Within r²SCAN, TaCu<sub>3</sub> (P4/mmm, no. 123) is found to have a volume per atom of 13 Å3/atom. CdZrNi<sub>2</sub> (P4/mmm, no. 123) was studied in SevenNet-l3i5 (machine-learned potential), where its volume per atom equals 16 Å3/atom. Within PBEsol, ordered Zn<sub>0.25</sub>Cd<sub>0.75</sub>Te (R3m, no. 160) is found to have a volume per atom of 33 Å3/atom. Within PET-OMAD-S (machine-learned potential), SrInZn<sub>2</sub>Ga (Imm2, no. 44) is found to have a volume per atom of 21 Å3/atom. La<sub>2</sub>Pt<sub>2</sub>IBr (C2/m, no. 12) was studied in r2SCAN+D3(BJ)-ATM, where its volume per atom equals 31 Å3/atom. Within TM, ordered PtIn<sub>0.2</sub>Al<sub>0.8</sub> (P4/mmm, no. 123) is found to have a volume per atom of 15 Å3/atom. Within LDA, InGeTe<sub>2</sub> (R-3m, no. 166) (-0.5% [1-100] uniaxial strain) is found to have a volume per atom of 27 Å3/atom. InGaTe (P3m1, no. 156) (-1% [0001] uniaxial strain) was studied in r²SCAN, where its volume per atom equals 27 Å3/atom. Within HSE06, hexagonal Mn3Ge (P63/mmc) (-0.75% uniaxial strain along [0001]) is found to have a volume per atom of 16 Å3/atom. SrCaIr<sub>4</sub>Ge<sub>4</sub> (Cmmm, no. 65) ((001) biaxial strain, ε = +1.5%) was studied in PET-OMat-S (machine-learned potential), where its volume per atom equals 19 Å3/atom. Within r2SCAN+SOC, Lu<sub>2</sub>HfN<sub>3</sub> (P-3m1, no. 164) is found to have a volume per atom of 13 Å3/atom. Na<sub>2</sub>CdZn<sub>3</sub>AlGaS<sub>8</sub> (P1, no. 1) was studied in optPBE-vdW, where its volume per atom equals 23 Å3/atom.